Computed values

barium copper silicide Ba3Cu2Si4 (space group C2/m)
functional: PET-OMat-S (machine-learned potential)
remark: without LO-TO splitting
ω_max(Γ): 364 1/cm

Pt2Ag3 intermetallic (space group I4/mmm)
functional: SevenNet-0 (machine-learned potential)
remark: without LO-TO splitting
ω_max(Γ): 162 1/cm

S4Se2Sn3 (space group R3)
functional: rVV10
remark: without LO-TO splitting
ω_max(Γ): 294 1/cm

BaSrRhGe (space group R3m)
functional: PBEsol
remark: without LO-TO splitting
ω_max(Γ): 218 1/cm

Zr4PtGa intermetallic (space group I422)
functional: PET-OMat-S (machine-learned potential)
remark: without LO-TO splitting
ω_max(Γ): 228 1/cm

platinum germanide Pt8Ge (space group I4/mmm)
functional: PET-MAD-S 1.6 (machine-learned potential)
remark: without LO-TO splitting
ω_max(Γ): 171 1/cm

CrIrGa2 intermetallic (space group Fm-3m)
functional: PBEsol
remark: without LO-TO splitting
ω_max(Γ): 232 1/cm

LaPtPdGa2 intermetallic (space group P4/nmm)
functional: PET-OMat-S (machine-learned potential)
remark: without LO-TO splitting
ω_max(Γ): 211 1/cm

ScPd5Ag2 intermetallic (space group I4/mmm)
functional: PBEsol
remark: without LO-TO splitting
ω_max(Γ): 219 1/cm

Co2Ni intermetallic (space group I4/mmm)
functional: PBEsol
remark: without LO-TO splitting
ω_max(Γ): 270 1/cm

Mg3Ir2PtIn3 (space group P-62m)
functional: PBEsol
remark: without LO-TO splitting
ω_max(Γ): 318 1/cm

indium tin sulfide In2SnS (space group I-42d)
functional: PET-OMat-S (machine-learned potential)
remark: without LO-TO splitting
ω_max(Γ): 207 1/cm